transition-state theory on r2SCAN+rVV10 gives the reaction O-[C6H15Si]* + HfCl4 → O-HfCl3* + [C6H15Si]Cl at a full inhibitor layer of butyl(dimethylamino)dimethylsilane (bound by SiMe2(nBu)(NMe2) + H* → SiC6H15* + C2H7N; 2.5 per nm²) on amorphous HfO2 surface with an OH density of 6.7 nm⁻² (1.19 nm² cell, gas at 10 Pa) (remark: not checked against measurements; one patch of a glass that a learned potential made; with estimated vibrations) a log10 of the prefactor of the reaction from the adsorbed state in s⁻¹ (250 °C) of 10.5 and a log10 of the rate constant of the reaction from the adsorbed state in s⁻¹ (250 °C) of -8.0.

transition-state theory on r2SCAN+rVV10 gives the reaction O-H* + MoO2Cl2 → O-MoO2Cl* + HCl at a full inhibitor layer of ethanol (bound by EtOH + OH* → C2H5O* + H2O; 3.4 per nm²), less one molecule per cell, on amorphous MoO3 with 4.1 OH per nm² (a model of molybdenum's native oxide) (1.46 nm² cell, gas at 10 Pa) (remark: not checked against measurements; from a constrained structure, not a true saddle; one patch of a glass that a learned potential made; with estimated vibrations) a log10 of the prefactor of the reaction from the adsorbed state in s⁻¹ (400 °C) of 13.2 and a log10 of the rate constant of the reaction from the adsorbed state in s⁻¹ (400 °C) of 7.3.

transition-state theory on r2SCAN+rVV10 gives the reaction HfCl4 → HfCl3* + Cl* at a full inhibitor layer of aniline (bound by aniline → C6H6N* + ½ H2; 2.7 per nm²) on bare W(110) (1.48 nm² cell, gas at 10 Pa) (remark: not checked against measurements; from a constrained structure, not a true saddle; the top may be a constrained point on the way into the layer; with estimated vibrations) a log10 of the prefactor of the reaction from the adsorbed state in s⁻¹ (250 °C) of 13.5 and a log10 of the rate constant of the reaction from the adsorbed state in s⁻¹ (250 °C) of 12.2.

transition-state theory on r2SCAN+rVV10 gives the reaction Ru(PhEt)(Et-chd) → C16H21Ru* + H* (by C-H scission; Ru(PhEt)(Et-chd) = (1-ethyl-1,4-cyclohexadiene)(ethylbenzene)ruthenium) on TiN(111), with a full layer of O in the places of the next N, and H on one O in three (0.93 nm² cell, gas at 10 Pa) (remark: this method missed its lab check on sticking probabilities; crowded by its periodic images; with estimated vibrations) a log10 of the prefactor of the reaction from the adsorbed state in s⁻¹ (250 °C) of 10.5 and a log10 of the rate constant of the reaction from the adsorbed state in s⁻¹ (250 °C) of -21.3.

transition-state theory on r2SCAN+rVV10 predicts that the reaction Ru(acac)2(CO)2 → C12H13O6Ru* + H* (by C-H scission; Ru(acac)2(CO)2 = bis(acetylacetonato)dicarbonylruthenium) on bare Cu(111) surface (1.48 nm² cell, gas at 10 Pa) (remark: this method missed its lab check on sticking probabilities; the adsorbed molecule has a nearly broken bond; with estimated vibrations) has a log10 of the prefactor of the reaction from the adsorbed state in s⁻¹ (250 °C) of 12.6 and a log10 of the rate constant of the reaction from the adsorbed state in s⁻¹ (250 °C) of -2.7.

transition-state theory on r2SCAN+rVV10 gives the reaction [C6H6N]* + MoF6 → F* + [C6H6N]MoF5* at a full inhibitor layer of aniline (bound by aniline → C6H6N* + ½ H2; 2.6 per nm²) on bare Mo(110) (1.54 nm² cell, gas at 10 Pa) (remark: not checked against measurements; each molecule is taken to wait as the bound ion; the adsorbed precursor is ionized, so this holds only at about one per cell; with estimated vibrations) a log10 of the prefactor of the reaction from the adsorbed state in s⁻¹ (400 °C) of 12.3 and a log10 of the rate constant of the reaction from the adsorbed state in s⁻¹ (400 °C) of 6.9.

transition-state theory on r2SCAN+rVV10 predicts that the reaction [C2H3O2]* + RuCpEt(CO)2 → [C2H3O2]Ru(C5H5)Et(CO)* + CO (RuCpEt(CO)2 = dicarbonyl(cyclopentadienyl)(ethyl)ruthenium) at a full inhibitor layer of acetic acid (bound by AcOH + OH* → C2H3O2* + H2O; 3.4 per nm²) on amorphous SiO2 surface with an OH density of 4.1 nm⁻² (1.45 nm² cell, gas at 10 Pa) (remark: not checked against measurements; an unconfirmed saddle; one patch of a glass that a learned potential made; the slab has a lower form; with estimated vibrations) has a log10 of the prefactor of the reaction from the adsorbed state in s⁻¹ (250 °C) of 12.8 and a log10 of the rate constant of the reaction from the adsorbed state in s⁻¹ (250 °C) of -10.5.

transition-state theory on r2SCAN+rVV10 predicts that the reaction [C4H9S]* + MoO2Cl2 → Cl* + [C4H9S]MoO2Cl at a full inhibitor layer of butanethiol (bound by BuSH + OH* → C4H9S* + H2O; 5.7 per nm²), less one molecule per cell, on wz-CoO(0001) with 5.7 bridging OH nm⁻², as a model of the native oxide on cobalt (1.40 nm² cell, gas at 10 Pa) (remark: not checked against measurements; from a constrained structure, not a true saddle; its electronic state is in doubt; the top may be a constrained point on the way into the layer; with estimated vibrations) has a log10 of the prefactor of the reaction from the adsorbed state in s⁻¹ (400 °C) of 12.2 and a log10 of the rate constant of the reaction from the adsorbed state in s⁻¹ (400 °C) of 4.8.

transition-state theory on r2SCAN+rVV10 predicts that the reaction Ge-H* + SiH3Cl → Ge-SiH3* + HCl on Si0.5Ge0.5(100)-(2×1), with one H on each dimer atom (1.22 nm² cell, gas at 10 Pa) (remark: this method missed its lab check on sticking probabilities; one random arrangement of the alloy; with estimated vibrations) has a log10 of the prefactor of the reaction from the adsorbed state in s⁻¹ (250 °C) of 12.8 and a log10 of the rate constant of the reaction from the adsorbed state in s⁻¹ (250 °C) of -3.3.

transition-state theory on r2SCAN+rVV10 gives the reaction C4H12NSi* + H2 → C4H13NSi + H* at a full inhibitor layer of bis(dimethylamino)dimethylsilane (bound by SiMe2(NMe2)2 + H* → SiC4H12N* + C2H7N; 1.9 per nm²) on non-crystalline RuO2 skin on Ru(0001) carrying 3.8 OH groups per nm² (native oxide of ruthenium, modelled) (1.57 nm² cell, gas at 10 Pa) (remark: this method missed its lab check on layers' densities and losses; one patch of a glass that a learned potential made; the reference surface relaxed to a lower form; with estimated vibrations) a log10 of the prefactor of the reaction from the adsorbed state in s⁻¹ (250 °C) of 11.6 and a log10 of the rate constant of the reaction from the adsorbed state in s⁻¹ (250 °C) of -6.8.

transition-state theory on r2SCAN+rVV10 predicts that the reaction N-H* + Ru(EtCp)2 → N-Ru(EtCp)* + EtCpH (Ru(EtCp)2 = bis(ethylcyclopentadienyl)ruthenium) at a full inhibitor layer of butanethiol (bound by BuSH + NH2* → C4H9S* + NH3; 3.4 per nm²), less one molecule per cell, on (2×1)-reconstructed Si(100) with each dimer capped by one NH2 and one H (NH2 groups all on the same side of the row) (1.18 nm² cell, gas at 10 Pa) (remark: not checked against measurements; crowded by its periodic images; with estimated vibrations) has a log10 of the prefactor of the reaction from the adsorbed state in s⁻¹ (250 °C) of 11.1 and a log10 of the rate constant of the reaction from the adsorbed state in s⁻¹ (250 °C) of -21.5.

transition-state theory on r2SCAN+rVV10 predicts that the reaction [C3H5O]* + HfCl4 → Cl* + [C3H5O]HfCl3* at a full inhibitor layer of acetone (bound by acetone → C3H5O* + ½ H2; 4.4 per nm²) on bare Ru(0001) surface (1.57 nm² cell, gas at 10 Pa) (remark: not checked against measurements; from a constrained structure, not a true saddle; the top may be a constrained point on the way into the layer; with estimated vibrations) has a log10 of the prefactor of the reaction from the adsorbed state in s⁻¹ (250 °C) of 13.1 and a log10 of the rate constant of the reaction from the adsorbed state in s⁻¹ (250 °C) of 7.4.

transition-state theory on r2SCAN+rVV10 gives the reaction MoCl5 → MoCl4* + Cl* at a full inhibitor layer of pinacolborane (bound by HBpin + H* → BC6H12O2* + H2; 2.7 per nm²), less one molecule per cell, on amorphous Al2O3 surface with an OH density of 7.2 nm⁻² (1.11 nm² cell, gas at 10 Pa) (remark: not checked against measurements; from a constrained structure, not a true saddle; one patch of a glass that a learned potential made; the slab has a lower form; with estimated vibrations) a log10 of the prefactor of the reaction from the adsorbed state in s⁻¹ (400 °C) of 12.8 and a log10 of the rate constant of the reaction from the adsorbed state in s⁻¹ (400 °C) of 6.7.

transition-state theory on r2SCAN+rVV10 predicts that the reaction O-H* + Ru(tmm)(CO)3 → O-Ru(CO)3(tmm·H)* (Ru(tmm)(CO)3 = tricarbonyl(trimethylenemethane)ruthenium) on hydroxylated (0001) surface of hexagonal La2O3 with 10.0 OH groups per nm² (1.20 nm² cell, gas at 10 Pa) (remark: this method missed its lab check on sticking probabilities; includes a rearrangement of the surface; the saddle may be that of another motion; the slab has a lower form; the surface has many forms, and lower ones may exist; with estimated vibrations) has a log10 of the prefactor of the reaction from the adsorbed state in s⁻¹ (250 °C) of 11.9 and a log10 of the rate constant of the reaction from the adsorbed state in s⁻¹ (250 °C) of 2.8.

transition-state theory on r2SCAN+rVV10 gives the reaction Ru(EtCp)2 → Ru(EtCp)* + EtCp* (Ru(EtCp)2 = bis(ethylcyclopentadienyl)ruthenium) at a full inhibitor layer of butanethiol (bound by BuSH → C4H9S* + H*; 4.4 per nm²) on bare NiSi(010), in the setting Pnma, whose b is the shortest axis (1.13 nm² cell, gas at 10 Pa) (remark: not checked against measurements; a structure isn't fully relaxed; a surface atom is drawn up, over an unknown barrier; from a constrained structure, not a true saddle; other bonds change too; the inhibitors move aside, over an unknown barrier; the slab has a lower form; with estimated vibrations) a log10 of the prefactor of the reaction from the adsorbed state in s⁻¹ (250 °C) of 13.0 and a log10 of the rate constant of the reaction from the adsorbed state in s⁻¹ (250 °C) of -49.5.

transition-state theory on r2SCAN+rVV10 predicts that the reaction MoCl5 → MoCl4* + Cl* at a full inhibitor layer of butylphosphonic acid (bound by BuPO3H2 + OH* → PC4H10O3* + H2O; 4.7 per nm²) on amorphous Ta2O5 with 4.7 OH per nm² (1.27 nm² cell, gas at 10 Pa) (remark: not checked against measurements; from a constrained structure, not a true saddle; one patch of a glass that a learned potential made; the slab has a lower form; with estimated vibrations) has a log10 of the prefactor of the reaction from the adsorbed state in s⁻¹ (400 °C) of 12.4.